Crystal, Symmetry, Functional, Remark, Maximum zone-center phonon frequency (no LO-TO splitting) [cm-1]
orthorhombic W2VN3, Amm2, PBE, without LO-TO splitting, 601
hexagonal VGaC2, P63mc, PBEsol, without LO-TO splitting, 877
rhombohedral Ni4Pd, R-3m, MEAM (force field), without LO-TO splitting, 293
rhombohedral ordered InP0.2As0.8, R3m, SevenNet-l3i5 (machine-learned potential), without LO-TO splitting, 311
trigonal ordered In0.5Ga0.5Se, P-3m1, PET-OMat-S+D3(BJ) (machine-learned potential), without LO-TO splitting, 260
Zn2Sn2GeO8, C2/m, MACE-MPA-0 (machine-learned potential), without LO-TO splitting, 648
LaYSc2O6, Cm, SevenNet-l3i5 (machine-learned potential), without LO-TO splitting, 636
monoclinic NiPdGeSi, P21/m, SevenNet-0 (machine-learned potential), without LO-TO splitting, 321